Compound & Space group & Case & Method & Remark & Result \\
\hline
Mo-Ir-Co compound Mo$_{2}$Ir$_{3}$Co$_{3}$ & P-6m2, No. 187 & - & r²SCAN & - & lattice parameter a 5.366 Å; lattice constant c 4.251 Å \\
Mg-Pb-Nb-Ir compound Mg$_{5}$PbNb$_{2}$Ir$_{8}$ & Cmmm, No. 65 & middle pair & LDA & doubtful: it includes the strain energy of another functional's geometry & pair interaction energy E$_{int}$ (negative values indicate attraction) 0.575 eV \\